Calculated properties

HSE06 on r2SCAN geometries gives an O atom (bonded to 1 Ga and 2 Zn; 3.13 Å from the defect) at an O vacancy (charge 0; the missing O was bonded to 1 In, 1 Ga and 1 Zn; nearest metals In at 1.4 Å, Ga at 1.4 Å, Zn at 2.6 Å, Zn at 3.4 Å and Zn at 3.5 Å) in a-InGaZnO$_{4}$ at a low density of 5.24 g/cm³ (remark: such values missed their lab check; a learned potential made the glass) a C_Q(¹⁷O) of 4.97 MHz.